First-principles data

compound & functional & remark & 0 K thermochemical threshold energy [eV] \\
\hline
polar dissociation of an isolated FeOBr2 molecule to FeBr2⁺ and O⁻ by electron impact & ωB97M-V//ωB97X-D3(BJ) & not checked against measurements; unsure, as CCSD(T) disagrees & 10.43 \\
gas-phase dissociative electron attachment e⁻ + BMe2(NCO) → BMe(NCO)⁻ + CH3 & r2SCAN-D4//ωB97X-D3(BJ) & not checked against measurements & 3.67 \\